DFT results

Crystal, Space group, Case, Theory, Work of adhesion to sapphire(0001) by r2SCAN+rVV10 [J/m²]
Ta2V3Ge, P63/mmc, "partner: sapphire(0001), face: (0 0 1)", r2SCAN+rVV10, 3.31